Simulation summary

Formula  Symmetry  System  Theory  Remark  Result
V3Mo5N8  P-6m2  In substituting for Mo (site 1 of 3), 20% In  DFT (r2SCAN)  -  average of the 6 shortest interatomic distances from the doping site 2.662 Å; atomic volume change ΔΩ/Ω_0 7.772 %
BaCu4Se3  Cmcm  Cl substituting for Se (6-fold site), 1 in 12  DFT (r2SCAN)  -  average of the 6 shortest interatomic distances from the doping site 3.021 Å; atomic volume change ΔΩ/Ω_0 3.543 %
Ba4SbTe2Cl  I4/mmm, no. 139  F substituting for Cl, 1 in 5  DFT (r2SCAN)  doubtful: the result may have an error that comes from the set-up or the analysis  average of the 6 shortest interatomic distances from the doping site 3.396 Å
Rh2O3(II)-type Fe2O3  Pbcn  Sn substituting for Fe, 1 in 16  DFT (r2SCAN)  doubtful: the result may have an error that comes from the set-up or the analysis  average of the 6 shortest interatomic distances from the doping site 2.087 Å